Formula, Symmetry, Case, Method, Result
ScInN2, P4/mmm, "(110) surface, 9.1 Å film", GGA-PBEsol, mean nearest-neighbour (NN) spacing 2.211 Å; vertical distance between the film's topmost and bottommost nuclei 6.929 Å; shortest interatomic distance 2.139 Å
Al₂SeS, P-3m1, "freestanding sheet, thickness of 3 layers", PBE+D3(BJ), mean nearest-neighbour (NN) spacing 2.383 Å; thickness t measured between outermost atomic centres 20.83 Å; avg. interlayer spacing 8.007 Å
FeCo2Zn, P4/mmm, "(110) surface, 8.1 Å film", GGA-PBE, mean nearest-neighbour (NN) spacing 2.407 Å; vertical distance between the film's topmost and bottommost nuclei 6.470 Å; shortest interatomic distance 2.367 Å
Ga₂Al₃P₂As₃(010), Cm, 5.9-Å-thick slab, GGA-PBEsol, mean nearest-neighbour (NN) spacing 2.377 Å; vertical distance between the film's topmost and bottommost nuclei 4.476 Å; shortest interatomic distance 2.325 Å
HfZrCN, P4/mmm, "(110) surface, 4.6 Å film", GGA-PBEsol, mean nearest-neighbour (NN) spacing 2.202 Å; vertical distance between the film's topmost and bottommost nuclei 2.383 Å; shortest interatomic distance 2.134 Å
PdAuSn8, C222, "(010) surface, 5.8 Å film", GGA-PBEsol, mean nearest-neighbour (NN) spacing 2.757 Å; vertical distance between the film's topmost and bottommost nuclei 2.741 Å; shortest interatomic distance 2.748 Å
Ti₂NCl(11-20), P-6m2, 7.5-Å-thick slab, GGA-PBE, mean nearest-neighbour (NN) spacing 2.165 Å; vertical distance between the film's topmost and bottommost nuclei 7.215 Å; shortest interatomic distance 1.965 Å
CuSnO2, P4mm, "sheet, 1 layer", rev-vdW-DF2, mean nearest-neighbour (NN) spacing 2.018 Å; thickness t measured between outermost atomic centres 1.558 Å; cell parameter a 3.812 Å